Calculated properties

| Compound | Space group | Case | Theory | Remark | Result |
|---|---|---|---|---|---|
| elementary step CH3N(CH2)NH2* + O* → CH3N(CH)NH2* + OH* on W(110) | - | - | rev-vdW-DF2 | - | C-H distance in the transition state (breaking bond) 1.65 Å; H-O distance in the transition state (forming bond) 1.24 Å; magnitude of the transition state's imaginary frequency (rigid slab) 1375 cm-1; net Bader charge on the adsorbate in the transition state -1.49 e; zero-point correction to the forward barrier -0.12 eV |
| polar o-Hf0.5Zr0.5O2 with 6.25% of the cations replaced by Mg and 3.12% of the O sites left vacant as compensation | - | coherently strained (001) film, +2% biaxial, disorder represented by one Hf15Zr15Mg2O62 quasirandom cell, single ferroelectric domain, 1-axis long, 3-axis parallel to the fluorite-referenced polarization | DFT (r2SCAN) | not checked against measurements | piezoelectric constant e33 -1.39 C/m²; piezoelectric constant e31 -2.51 C/m²; piezoelectric constant e32 -1.58 C/m²; piezoelectric constant e15 -0.36 C/m²; piezoelectric constant e24 0.50 C/m² |
| clean (100)-oriented TiN surface | - | C atom (in C3H7Cl2Si; bonded to 2 H, C and Si) of reacted Si(nPr)Cl3 (split into C3H7Cl2Si (on Ti) and Cl (on Ti)), surface concentration Γ = 0.86 nm⁻² | RPBE ΔSCF on r²SCAN+rVV10 geometries | its lab check passed, but had no case like this; other products may be lower; the hole is probably overscreened in this small cell; a charge-transfer final state, so the main line may lie higher | core-level C 1s binding energy (from the Fermi level, calibrated to one measured line) 284.54 eV |
| isolated system of one neutral yttrium atom and one neutral tellurium atom | - | lowest state identified, atoms colliding head-on, vs. initial relative kinetic energy | scalar-relativistic Hartree-Fock | not checked against measurements | distance of closest approach (at 1000 eV) 0.704 Å; distance of closest approach (at 3000 eV) 0.4963 Å |
| an isolated pair of neutral Ni and Ag atoms | - | lowest electronic state found, relative to the separate atoms | scalar-relativistic LDA | not checked against measurements | interaction energy (2.2 Å apart) -2.424 eV |
| a-InGaZnO4 (cooling rate 3 K/ps) | - | In atom (neighbours O at 2.06, 2.06, 2.15, 2.20 and 2.26 Å; nearest metal Ga at 3.17 Å; 2.33 Å from the defect) at an O vacancy (charge +2; the missing O was bonded to 3 In; nearest metals In at 1.9 Å, In at 2.3 Å, In at 2.3 Å, Ga at 3.0 Å and Ga at 3.5 Å) | DFT (r2SCAN) | such values missed their lab check, which had only other elements; a learned potential made the glass | quadrupole coupling C_Q of ¹¹⁵In 214 MHz; field-gradient asymmetry η 0.78 |
| amorphous 2:2:1 indium-gallium-zinc oxide | - | O atom (of a hydroxyl; neighbours Ga at 1.86 Å (which has 4 O), In at 2.31 Å (6 O), Zn at 2.39 Å (5 O); H at 0.973 Å; 0.97 Å from the defect) at interstitial H (charge +1; as a hydroxyl; nearest metals Ga at 2.4 Å, In at 2.5 Å, Zn at 2.8 Å, Ga at 2.9 Å and In at 3.4 Å), 1 eV smearing, energy calibration from the experimental ZnO peak position | LAK with a full core hole on r²SCAN geometries | such values missed their lab check; a learned potential made the glass | onset of the O K-edge absorption (where the cross-section reaches 0.25 Mb) 533.54 eV; centroid of the O K-edge absorption (over 528 to 548 eV) 539.46 eV; peak energy of the O K-edge absorption (1st of 3 peaks) 535.7 eV; peak energy of the O K-edge absorption (2nd of 3 peaks) 538.5 eV; peak energy of the O K-edge absorption (3rd of 3 peaks) 541.4 eV |
| a-Ta2O5 with a surface OH coverage of 4.7 per nm² | - | reaction OH* + BuSH → SBu* + H2O (BuSH = butanethiol), 1.27 nm² surface unit cell | r²SCAN+rVV10 | not checked against measurements; one patch of a glass that a learned potential made; the slab has a lower form | reaction energy (from the separated reactants to the adsorbed products) -0.83 eV; reaction energy (from the separated reactants to the separated products) -0.07 eV; desorption energy of the gaseous product 0.76 eV |
| monoclinic ZrO2 | P21/c | Si on O's site, on the 4e site with 3 Zr + 1 O neighbours at a mean 2.21 Å | DFT (r2SCAN) | this charge state isn't settled | distance from the Si atom to its nearest neighbour, Zr (charge -4) 2.42 Å; displacement of the Si atom from the lattice site (charge -4) 1.30 Å |
| rhombohedral barium metatitanate | - | copper interstitial defect (Cu(i)) | DFT (r2SCAN) | - | distance from the Cu atom to its nearest neighbour, O (charge +3) 1.84 Å; distance from the Cu atom to its nearest neighbour, O (charge +2) 1.92 Å; distance from the Cu atom to its nearest neighbour, O (charge +1) 1.86 Å |
| gaseous MnBr2 | - | name: manganese dibromide | ωB97M-V//ωB97X-D3(BJ) | not checked against measurements | vertical electron affinity 1.68 eV; adiabatic electron affinity 1.70 eV; anion vertical detachment energy 1.73 eV |
| amorphous Al2O3 on ZnO(11-20) | - | mean line of the regular O atoms inside the ZnO in a stack | PBEsol ΔSCF on HSE06 geometries | one small model of the interface | core-level O 1s binding energy (from the valence band maximum of ZnO, calibrated to one measured line) 529.46 eV |
| gas-phase dissociative ionization e⁻ + ZnCl2(SMe2) → ZnCl(SMe2) + Cl⁺ + 2 e⁻ | - | - | ωB97M-V//ωB97X-D3(BJ) | not checked against measurements | thermochemical threshold energy at 0 K 17.59 eV |
| alpha-quartz silicon(IV) oxide | #154 | oxygen–silicon divacancy (Va(O)–Va(Si)), spin-polarized, total moment 0 μB at charge state +2 and 1 μB at charge state +1, not the lowest-energy structure but a metastable one at charge state +2 | DFT (r2SCAN) | a lower electronic state was found; it has rearranged away from the named sites; one charge is never the lowest (negative U); an unsure charge correction; the carrier changes its orbital on the way; one vibration describes it poorly; less sure for a partly filled level; one charge would lose its carrier to a band; from an extrapolated curve; such barriers missed their lab check, and real ones can be far lower | Marcus capture barrier (hole capture at charge +1) 1.05 eV |
| product complex for the gas-phase ligand-exchange reaction SnCl4 + AlH3 → SnHCl3 + AlH2Cl | - | spin-zero state | r²SCAN-D4//ωB97X-D3(BJ) | not checked against measurements | enthalpy at 298 K relative to the separated reactants -145.0 kJ/mol |
| V_O–2H complex near the a-Al2O3/bixbyite In2O3(001) interface | - | distance from interface 1 into the amorphous Al2O3: 5.2 Å | hybrid DFT (HSE06) | one site in one model | net spin moment (charge state 0) 0.00 μB |
| gas-phase dissociative electron attachment e⁻ + MoCpF → MoF⁻ + Cp | - | - | ωB97M-V//ωB97X-D3(BJ) | not checked against measurements; a ground state's spin is unsure | thermochemical threshold energy at 0 K 3.14 eV |
| oxygen interstitial defect in amorphous In-Ga-Zn oxide of metal composition In:Ga:Zn = 2:3:1 | - | - | HISS | a learned potential made the glass; not checked against measurements, and a related check on crystals missed | standard deviation over sites of the transition level (0/-2) 0.28 eV; standard deviation over sites of the transition level above valence band (0/-2) 0.27 eV |
| Ti adatom on a free-standing 1H-WS2 monolayer containing a single top-layer S vacancy | - | landing site for approach from below | r²SCAN+rVV10 | this method missed its lab check | height above the sheet's mid-plane -3.03 Å |
| an isolated pair of neutral He and Zn atoms | - | lowest electronic state found, relative to the separate atoms | scalar-relativistic PBE0 | not checked against measurements | interaction energy (0.25 Å apart) 791.3 eV; interaction energy (0.3 Å apart) 511.3 eV; interaction energy (0.35 Å apart) 345.8 eV; interaction energy (0.4 Å apart) 243.7 eV; interaction energy (0.45 Å apart) 178.1 eV; interaction energy (0.5 Å apart) 133.9 eV |
| tetragonal ditantalum boride | #140 | - | optB88-vdW//rev-vdW-DF2 | not checked against measurements; has imaginary modes | formation energy -0.50 eV/atom |
| amorphous 5:1:6 indium-gallium-zinc oxide | - | O atom (bonded to 3 In and 1 Zn; 2.58 Å from the defect) at an O vacancy holding one H (charge -1; as H on metal; the missing O was bonded to 3 In; nearest metals In at 1.9 Å, In at 2.2 Å, In at 2.4 Å, In at 2.5 Å and Ga at 3.6 Å) | LAK on r²SCAN geometries | such values missed their lab check; a learned potential made the glass; it may ionize in a larger cell; metals trap two of the electrons, and in HSE06 such forms are almost never as stable as charge +1; includes a lasting rearrangement of the glass | quadrupole coupling C_Q of ¹⁷O -2.07 MHz |
| Cu2O(100) with 5.6 bridging OH/nm² (model of native copper oxide) | - | reaction pyridine → C5H4N* + H* (by C-H scission), 1.43 nm² surface unit cell | rev-vdW-DF2//r²SCAN+rVV10 | r2SCAN+rVV10 missed its lab check on barriers | activation barrier (from the adsorbed state) 1.64 eV; transition-state energy (relative to the separated reactants) 0.98 eV |
| reaction 21 AlH3(N(CH3)3)(g) + 2 RhF6(g) → Rh2Al9(s) + 12 AlF(g) + 21 N(CH3)3(g) + 63/2 H2(g) | - | - | r²SCAN+rVV10//rev-vdW-DF2 | this method missed its lab check, putting depositions too far uphill | electronic reaction energy -14.05 eV; reaction free energy with each gas at 1 bar (200 °C) -41.25 eV; reaction free energy with each gas at 1 bar (300 °C) -46.52 eV; reaction free energy with each gas at 1 bar (400 °C) -51.82 eV |